First-principles data

Within PBEsol on r2SCAN geometries, a Ru substitutional on Si (Ru_Si) in cubic Mo3Si [Pm-3n, No. 223] (remark: not checked against measurements) is found to have a solution energy (against bulk Ru and bulk Si) of 1.96 eV.
Within PBEsol on r2SCAN geometries, an excess Mo atom in non-crystalline Al3O3N (in charge state +2, EF = (E_VBM + E_CBM)/2, averaged over the most favourable site per cell) (remark: not checked against measurements; a learned potential made the glass) is found to have a solution energy (against bulk Mo) of 3.54 eV and a solution energy (against a free Mo atom) of -3.58 eV.
Within HSE06 on r2SCAN geometries, an extra Ir atom in organosilicate glass (SiCOH) with CH2 as a quarter of its bridges (charge +3, Fermi level at mid-gap, mean over cells' lowest sites) (remark: not checked against measurements; the glass is a bond-switching model) is found to have a solution energy (against a free Ir atom) of 4.58 eV.
Within PBEsol on r2SCAN geometries, an excess Pd atom in non-crystalline W4N (geometry-optimized from the largest cavities, site average) (remark: not checked against measurements; a learned potential made the glass; an estimate, as the glass settled further at some sites) is found to have a solution energy (against bulk Pd) of 0.63 eV.
A Pd substitutional on Ta (Pd_Ta) in cubic TaC [Fm-3m, No. 225] was studied in optB86b-vdW on r2SCAN geometries (remark: not checked against measurements), where its solution energy (against bulk Pd and bulk Ta) equals 4.69 eV.
Within RPBE on r2SCAN geometries, the Cr interstitial (Cr_i) in trigonal Nb2N [P-31m, No. 162] (remark: not checked against measurements; it pushes an atom of N off its site) is found to have a solution energy (against bulk Cr) of 5.20 eV.
Within RPBE on r2SCAN geometries, an excess La atom in non-crystalline W36Si14N50 (geometry-optimized from the largest cavities, site average) (remark: not checked against measurements; a learned potential made the glass; the glass settled further at some sites) is found to have a solution energy (against bulk La) of -2.17 eV.
an extra Mn atom in amorphous Si3N4 (charge +3, Fermi level at mid-gap, mean over cells' lowest sites) was studied in r2SCAN meta-GGA (remark: not checked against measurements; a learned potential made the glass; charge or spin leaves the guest in some cells; the guest binds to a flaw of the glass in some cells; the glass settled further in some cells), where its solution energy (against bulk Mn) equals 2.78 eV and its solution energy (against a free Mn atom) equals -0.44 eV.
Interstitial Cd in MoN [Pnma] was studied in PBEsol on r2SCAN geometries (remark: not checked against measurements; the perfect host can distort, which makes this less sure; it pushes an atom of Mo off its site), where its solution energy (against bulk Cd) equals 11.26 eV.
Within RPBE on rescaled r2SCAN geometries, O at a vacancy trap on the Hf sublattice of hexagonal HfB2 [P6/mmm, No. 191] (O coordination: 1 B, incl. E_f(V_Hf) vs. elemental Hf, O source: O2 gas) (remark: not checked against measurements) is found to have a solution energy (without zero-point energy) of 4.82 eV and a solution energy (with zero-point energy from r2SCAN) of 4.88 eV.
Within optB86b-vdW on r2SCAN geometries, a Sc substitutional on Si (Sc_Si) in tetragonal MoSi2 [I4/mmm, No. 139] (remark: not checked against measurements; may not be converged with the cell's size) is found to have a solution energy (against bulk Sc and bulk Si) of 0.94 eV.
Within r2SCAN+rVV10 on r2SCAN geometries, an excess In atom in non-crystalline La2Si2O7 (in charge state +3, EF = (E_VBM + E_CBM)/2, averaged over the most favourable site per cell) (remark: not checked against measurements; a learned potential made the glass) is found to have a solution energy (against bulk In) of 0.73 eV and a solution energy (against a free In atom) of -1.91 eV.
Within PBEsol on r2SCAN geometries, In on Ni's site in Ni3Si [Pm-3m] (remark: not checked against measurements) is found to have a solution energy (against bulk In and bulk Ni) of 1.92 eV.
Within PBEsol on r2SCAN geometries, Zr on W's site in W2C [P-31m] (remark: not checked against measurements) is found to have a solution energy (against bulk Zr and bulk W) of -1.22 eV.
Ag on Sc's site in ScAl [Pm-3m] was studied in r2SCAN meta-GGA (remark: not checked against measurements), where its solution energy (against bulk Ag and bulk Sc) equals 0.99 eV.
Within PBEsol on r2SCAN geometries, a Re substitutional on Al (Re_Al) in tetragonal TiAl3 [I4/mmm, No. 139] (lowest of the nonequivalent sites, elemental-reference or zero-vacancy-energy bounds for the rich limits, equilibrium with other compounds disregarded) (remark: not checked against measurements) is found to have a solution energy (Ti-rich, Re from bulk Re) of 0.46 eV and a solution energy (Al-rich, Re from bulk Re) of 1.00 eV.